r2SCAN ΔSCF on r2SCAN+rVV10 geometries run on surface-hydroxylated m-ZrO2(-111) (4.5 OH_br/nm²), Al atom (in CH3AlCl; bonded to C and Cl, and to 2 O of the surface) of the adsorbed product of the step O-H* + AlMe2Cl → O-AlMeCl* + CH4, surface coverage 0.75 nm⁻² (remark: not checked against measurements; the product may have lower forms) finished: Al 2p3/2 binding energy shift relative to Al bonded to 2 C and Cl in gas-phase AlMe2Cl = -2.41 eV, initial-state part of the Al 2p3/2 binding-energy shift relative to Al bonded to 2 C and Cl in gas-phase AlMe2Cl = -1.01 eV, final-state part of the Al 2p3/2 binding-energy shift vs. Al bonded to 2 C and Cl in gas-phase AlMe2Cl = -1.40 eV